[SG4] Pd5CuIn2 in Pbam, Ag substituting for Cu, 1 in 4 (remark: doubtful: it includes the strain energy of another functional's geometry): energy of substitution = 0.11 eV
[r²SCAN] ZnIn6SiN8 in P-42m, #111, Sb_Si, 1 out of 4: theoretical energy separation between the highest filled and lowest empty states = 0.000 eV